r2SCAN gives La2PdAl3 in P63/mmc an average Bader volume of La of 23.1 Å3, an average Bader volume of Pd of 26.9 Å3 and an average Bader volume of Al of 18.7 Å3.

r2SCAN gives Li2Zr2Pt2GaAl in P-4m2 an average Bader volume of Li of 3.2 Å3, an average Bader volume of Zr of 14.6 Å3, an average Bader volume of Pt of 31.0 Å3, an average Bader volume of Ga of 18.1 Å3 and an average Bader volume of Al of 10.6 Å3.

r2SCAN gives Ti5Ru6Ga in Immm an average Bader volume of Ti of 9.0 Å3, an average Bader volume of Ru of 18.9 Å3 and an average Bader volume of Ga of 12.3 Å3.

r2SCAN predicts that Pd2 Ti1 Zn1 in Fm3̄m, cubic has an average Bader volume of Ti of 9.7 Å3, an average Bader volume of Pd of 18.5 Å3 and an average Bader volume of Zn of 12.2 Å3.

r2SCAN predicts that Mg3Al in I4/mmm has an average Bader volume of Mg of 9.6 Å3 and an average Bader volume of Al of 54.0 Å3.

r2SCAN predicts that Ag2 Ir2 Y5 in Cmce, orthorhombic has an average Bader volume of Y of 16.8 Å3, an average Bader volume of Ir of 31.9 Å3 and an average Bader volume of Ag of 35.4 Å3.

r2SCAN predicts that Hf1 Nb3 V8 in P3m1, trigonal has an average Bader volume of Hf of 15.2 Å3, an average Bader volume of Nb of 17.6 Å3 and an average Bader volume of V of 14.4 Å3.

r2SCAN predicts that Ca1 P2 Pd1 Rh1 in I4̄m2, tetragonal has an average Bader volume of Ca of 12.4 Å3, an average Bader volume of Rh of 17.4 Å3, an average Bader volume of Pd of 16.8 Å3 and an average Bader volume of P of 16.8 Å3.